Relaxed structures from a DFT study of GaAlAs2 (P-4m2) with S on 1.56% of the As sites (3.4×10²⁰ cm⁻³); ordered alloy, periodic array of neutral dopants, at the undoped r2SCAN lattice

They can include metastable forms, forms that only their symmetry keeps from distorting, and reference structures, such as a clean host or a free molecule. Many lattices were held, and may come from another functional.

A doped cell (32 Al, 63 As, 32 Ga and 1 S atoms), relaxed in r2SCAN on the undoped crystal's lattice:
128
Lattice="8.0284 8.0284 11.3381 8.0284 -8.0284 -11.3381 -8.0284 8.0284 -11.3381" pbc="T T T"
As 1.986 0.005 -18.444
Ga 0 4.017 -16.994
As 4.014 -2.007 -15.586
As 0 2.007 -15.579
As 4.012 2.007 -15.588
Al 2.011 -2.006 -14.17
Al 2.009 2.007 -14.171
Al -2.011 6.02 -14.17
Al 2.011 6.02 -14.17
As 6.01 -4.025 -12.757
As 2.006 0.001 -12.761
As 6.019 0 -12.762
As -2.006 4.013 -12.761
As 2.006 4.013 -12.761
As 6.019 4.014 -12.762
Ga 0 0.001 -11.337
Ga 4.012 0.005 -11.339
Ga 0 4.013 -11.337
Ga 4.012 4.01 -11.339
Ga -4.004 8.021 -11.331
Ga 0 8.029 -11.334
Ga 4.004 8.021 -11.331
S 8.028 -6.021 -9.89
As 4.012 -2.002 -9.913
As 8.028 -1.997 -9.896
As 0 2.007 -9.915
As 4.014 2.007 -9.913
As 8.028 2.007 -9.91
As -4.012 6.016 -9.913
As 0 6.021 -9.916
As 4.012 6.016 -9.913
As 8.028 6.011 -9.896
Al 6.062 -6.021 -8.509
Al 9.995 -6.021 -8.509
Al 6.012 -2.001 -8.499
Al -2.006 2.007 -8.504
Al 2.006 2.007 -8.504
Al 6.02 2.007 -8.503
Al -6.012 6.015 -8.499
Al -2.003 6.02 -8.503
Al 2.003 6.02 -8.503
Al 6.012 6.015 -8.499
Al -2.022 10.035 -8.5
Al 2.022 10.035 -8.5
As 6.042 -4.019 -7.106
As 10.015 -4.019 -7.106
As 2.007 0 -7.094
As 6.021 0.002 -7.088
As 10.036 0.002 -7.088
As -2.007 4.014 -7.094
As 2.007 4.014 -7.094
As 6.021 4.012 -7.088
As 10.036 4.012 -7.088
As -2.01 8.029 -7.095
As 2.01 8.029 -7.095
As 6.042 8.033 -7.106
Ga 4.011 0.001 -5.669
Ga 8.028 0.001 -5.668
Ga -4.011 4.013 -5.669
Ga 0 4.017 -5.676
Ga 4.011 4.013 -5.669
Ga 8.028 4.013 -5.668
Ga -4.017 8.035 -5.677
Ga 0 8.032 -5.672
Ga 4.017 8.035 -5.677
Ga 8.028 8.025 -5.656
As 0 2.007 -4.253
As 4.017 10.036 -4.25
As 4.015 -2.007 -4.248
As 8.028 -2.002 -4.24
As 12.042 -2.007 -4.248
As 4.016 2.007 -4.245
As 8.028 2.007 -4.243
As 12.041 2.007 -4.245
As 0 6.021 -4.249
As 4.015 6.022 -4.248
As 8.028 6.017 -4.24
As 0 10.035 -4.247
Al -2.005 2.007 -2.847
Al 2.005 2.007 -2.847
Al 6.021 2.007 -2.832
Al 10.036 2.007 -2.832
Al -2.003 6.026 -2.836
Al 2.003 6.026 -2.836
Al 6.018 6.023 -2.831
Al -2.008 10.035 -2.839
Al 2.008 10.035 -2.839
Al 6.019 10.035 -2.833
Al -2.003 14.045 -2.836
Al 2.003 14.045 -2.836
As 2.018 0.011 -1.419
As 6.022 0 -1.422
As 10.035 0 -1.422
As 14.039 0.011 -1.419
As 2.018 4.004 -1.419
As 6.022 4.014 -1.422
As 10.035 4.014 -1.422
As 2.009 8.029 -1.424
As 6.022 8.029 -1.423
As 2.009 12.042 -1.424
Ga 4.025 4.022 0.007
Ga 8.028 4.014 0.004
Ga 12.032 4.022 0.007
Ga 0 4.087 -0.034
Ga 0 8.036 -0.008
Ga 4.016 8.033 -0.001
Ga 0 12.035 -0.008
Ga 4.016 12.038 -0.001
Ga 0 15.984 -0.034
As 3.977 2.007 1.421
As 8.028 2.007 1.429
As 12.08 2.007 1.421
As 4.017 6.027 1.425
As 8.028 6.022 1.422
As 4.014 10.036 1.425
Al 2.017 6.028 2.839
Al 6.025 6.022 2.835
Al 10.032 6.022 2.835
Al 2.009 10.035 2.835
As 6.019 4.014 4.243
As 10.038 4.014 4.243
As 6.021 8.029 4.244
Ga 4.011 4.007 5.661
Ga 8.028 4.011 5.666
Ga 12.046 4.007 5.661
Ga 4.018 8.029 5.669
Ga 8.028 8.026 5.662
As 8.028 6.022 7.089
